Simulation summary

When CsNaLiAs (cesium sodium lithium arsenide) (R3m) is calculated with PET-OMAD-S+D3(BJ) (machine-learned potential), the volume is 29 Å³ per atom.
We ran DFT (LDA) on YZn2Ge (yttrium zinc germanide) (P4/mmm) (+1.6% biaxial strain in the (001) plane) and found that its volume is 18 Å³ per atom.
We ran PET-OMat-S (machine-learned potential) on ScInN2 (scandium indium nitride) (P4/nmm) and found that its volume is 12 Å³ per atom.
When AsMg2P7 (P1) (+1% biaxial strain in the (001) plane) is calculated with DFT (LDA), the volume is 20 Å³ per atom.